Computed values

Q: What does r2SCAN give for a (010)-oriented surface of IrB [Cmcm, no. 63] (slab: large)?
A: The r2SCAN-calculated adsorption energy E_ads for H2O is -0.57 eV.

Q: What does r2SCAN give for KBa3Al5SiO12Te [P2, no. 3]?
A: The magnetic moment is 0.00 Bohr magnetons per atom.

Task: estimate the r2SCAN result for BaPd3Cu2 [P6/mmm].
Answer: theoretical Eg 0.00 eV

Q: What does r2SCAN give for Ho4IrAl [F-43m, no. 216] (remark: 4f moments left out)?
A: The magnetic moment is 0.00 Bohr magnetons per atom.

Task: estimate the r2SCAN result for Be2Sc2Al4O11 [C2/c, no. 15].
Answer: heat of formation -3.32 eV/atom

Task: estimate the HSE06+D3 result for SrAg2GeS4 [Ama2, no. 40].
Answer: heat of formation -0.89 eV/atom

Q: What does r2SCAN give for a (001)-oriented surface of Ru2ZrAl [P4/mmm, no. 123]?
A: The work function is 3.68 eV.

Q: What does r2SCAN give for a (401)-oriented surface of YMgO [Cmce, no. 64]?
A: The surface formation energy is 0.94 J/m^2.

Q: What does r2SCAN+rVV10 give for a (11-20)-oriented surface of Cs2NaLi4SbTe2 [R3m, no. 160] (remark: a learned potential puts a cut that couldn't be used 0.08 J/m² lower)?
A: The E_vac − E_CBM (semilocal DFT) is 1.78 eV and the ionization energy (IE) calculated with a semilocal XC functional is 3.24 eV.

Q: What does r2SCAN give for Mg2Zr [P-3m1]?
A: The crystallographic density Dx is 3.35 g/cm³, the decomposition energy ΔEd (compound minus competing phases) is 36 meV atom⁻¹ and the D(EF) is 0.55 per eV per atom.

Task: estimate the r2SCAN result for a (331)-oriented surface of Ti2FeCo [Fm-3m, no. 225].
Answer: work function 4.06 eV

Q: What does HSE06 give for ZrAl4C4 [P-3m1, no. 164]?
A: The theoretical minimum direct energy gap is 1.23 eV, the theoretical band-gap energy (incl. SOC) is 0.36 eV, the crystallographic density Dx is 3.88 g/cm³ and the decomposition energy ΔEd (compound minus competing phases) is 23 meV atom⁻¹.